First-principles data

crystal & case & functional & remark & Gibbs energy barrier at 80 °C (largest rise from the reactants or any minimum reached first) [kJ/mol] & log10 of the Eyring rate per bond in s⁻¹ (80 °C, 1 mol/L of etchant) & Gibbs energy barrier at 160 °C (largest rise from the reactants or any minimum reached first) [kJ/mol] & log10 of the Eyring rate per bond in s⁻¹ (160 °C, 1 mol/L of etchant) \\
\hline
aqueous cleavage of the Si-O bond of SiF2-O in the ring SiF2O(SiH2O)3 (a cluster model of SiO2) by acid hydrolysis with H3O⁺ & 3 additional explicit water molecules, 1 M etchant, associative mechanism & ωB97M-V/SMD//B3LYP-D4 & this method missed its lab check; the change with temperature is unreliable; probably too high, as the hydronium must stay beside the bond & 93.3 & -0.9 & 112.0 & -0.5 \\